With r2SCAN, we obtain for Sr3Ta4O12 [No. 204] a volume-normalized absorption cross section of a small nanosphere in water (400–700 nm) of 2.5 μm²/μm³ and a volume-normalized absorption cross section of a small nanosphere in water (700–1350 nm) of 48 μm²/μm³.